DFT results

At the optB88-vdW level, the (010) surface of HgZn2O3 (Fdd2) (15.3 Å film) shows an electron affinity of 4.71 eV.

According to LDA, the (110) surface of cubic barium calcium tungstate (film thickness 11.8 Å) has an electron affinity of 2.67 eV.

At the r²SCAN level, the (10-10) surface of Ge2Si (P-3m1, #164) (film thickness: 13.7 Å, termination: H) shows an electron affinity of 3.52 eV.

According to r²SCAN, the (11-20) surface of CsCaInBr6 (P312, #149) (film thickness 10.8 Å) has an electron affinity of 4.00 eV.

At the LDA level, the (110) surface of CdSbO2Cl (P21/m) (9.9 Å film) shows an electron affinity of 4.26 eV.

According to GGA-PBEsol, the (11-20) surface of Ba2AuP (R3m, #160) (film thickness 4.6 Å) has an electron affinity of 1.94 eV.

At the LDA level, the (11-20) surface of KIrS2 (R-3m, #166) (film thickness 9.3 Å) shows an electron affinity of 3.43 eV.

At the HISS+SOC level, the (11-20) surface of LiLuTe2 (R-3m) (10.5 Å film) shows an electron affinity of 3.36 eV.

At the r²SCAN+D3(BJ) level, an isolated sheet of ZrS2 (zirconium disulfide) (R-3m, #166) (layer number N = 1) shows an electron affinity of 5.24 eV.

According to LDA, an isolated sheet of BiInSb2Se6 (Cm, #8) (2 ML) (remark: doubtful) has an electron affinity of 5.01 eV.

According to GGA-PBEsol, the (11-20) surface of HgGeSe (P3m1, #156) (film thickness 5.9 Å) has an electron affinity of 3.90 eV.

At the HISS level, the (100) surface of B2NP (P-4m2) (13.0 Å film) shows an electron affinity of 4.30 eV.

At the MS2 level, the (010) surface of LiSnBr3 (P2_1/m, #11) (film thickness 4.3 Å) shows an electron affinity of 2.86 eV.

At the HSE level, the (100) surface of MgHg2Zn2Te5 (I-4m2) (6.7 Å film) shows an electron affinity of 3.76 eV.

According to rSCAN, the (100) surface of dittmarite-type KH2MnPO5 (film thickness 11.3 Å) (remark: not the ground state) has an electron affinity of 1.74 eV.

According to r²SCAN, the (110) surface of Lu2Zr2O7 (C2/m, #12) (film thickness 16.3 Å) has an electron affinity of 2.87 eV.